At the ωB97M-V//ωB97X-D3(BJ) level, the electron-attachment-induced fragmentation of vapor-phase CrO$_2$F$_2$ into CrOF$_2$⁻ and neutral O (remark: not checked against measurements; unsure, as CCSD(T) disagrees; the double hybrid and the other functionals disagree) shows a 0 K thermochemical limit for the reaction of 0.98 eV.